MgPt₈Ag (Pm, #6) | GGA-PBE | net magnetic moment 0.00 μB/atom
La₃Au₄Ge₄ (Immm, #71) | r²SCAN | net magnetic moment 0.00 μB/atom
niobium oxytrichloride (C2/c, #15) | r2SCAN+rVV10 | net magnetic moment 0.00 μB/atom
NaLiTe (Pnma) | r²SCAN | net magnetic moment 0.00 μB/atom
MgCd (Pmma) | r²SCAN | net magnetic moment 0.00 μB/atom
Th₁₀Sn₇ (P3̄1m, #162) | GGA-PBE | net magnetic moment 0.00 μB/atom
cesium platinide (P6₃/mmc, #194) | GGA-PBE | net magnetic moment 0.00 μB/atom
AgBiCl₆ (C2, #5) | vdW-DF3-opt2 | net magnetic moment 0.00 μB/atom
Zr₄Cu₇Al₄ (Pm, #6) | r²SCAN | net magnetic moment 0.00 μB/atom
Lu2Te3 (R-3) | r²SCAN | net magnetic moment 0.00 μB/atom
ZrPtAu (I4mm, #107) | r²SCAN | net magnetic moment 0.00 μB/atom
CaLaSi₂ (Pmmn, #59) | r²SCAN (remark: the magnetic order is undecided) | net magnetic moment 0.13 μB/atom
BaSnPoO6 (P312) | r2SCAN+rVV10 | net magnetic moment 0.00 μB/atom
CsPd3Pb5 (P6/mmm) | r2SCAN+rVV10 | net magnetic moment 0.00 μB/atom
Na₃AlO₃ (C2/m, #12) | r²SCAN | net magnetic moment 0.00 μB/atom
SrLuPd₂Ag (Pmmn, #59) | r²SCAN | net magnetic moment 0.00 μB/atom
Ir2Zn2B (Amm2) | r²SCAN | net magnetic moment 0.00 μB/atom
Ca₂MgO₂Br₂ (I4/mmm, #139) | r²SCAN | net magnetic moment 0.00 μB/atom
Al₂TeO₆ (P3̄1m, #162) | r2SCAN+rVV10 | net magnetic moment 0.00 μB/atom
Na5InO4 (Pmmn) | r²SCAN | net magnetic moment 0.00 μB/atom
Pt₂TlSb (P6̄m2, #187) | r2SCAN+rVV10 | net magnetic moment 0.00 μB/atom
ZrCd₃ (Pm3̄m, #221) | GGA-PBE | net magnetic moment 0.00 μB/atom
AcZrN₂ (R3̄m, #166) | r²SCAN | net magnetic moment 0.00 μB/atom
niobium triselenide (P2₁/m, #11) | vdW-DF-cx | net magnetic moment 0.00 μB/atom
Lu₂C (R3̄m, #166) | GGA-PBE | net magnetic moment 0.06 μB/atom
CsLaRh4As4 (P4/mmm) | GGA-PBEsol | net magnetic moment 0.00 μB/atom
Cs₂CdO₂ (I4/mmm, #139) | r2SCAN+rVV10 | net magnetic moment 0.00 μB/atom
Rb2TiI6 (Fm-3m) | r2SCAN+rVV10 | net magnetic moment 0.00 μB/atom
BaPd (Cmcm) | GGA-PBE | net magnetic moment 0.00 μB/atom
Gd₅Pt₃ (P6₃/mcm, #193) | r²SCAN | net magnetic moment 4.75 μB/atom
iodine pentafluoride (Cm, #8) | vdW-DF-cx | net magnetic moment 0.00 μB/atom
Mg3Cu2Sb3 (Imm2) | r²SCAN | net magnetic moment 0.00 μB/atom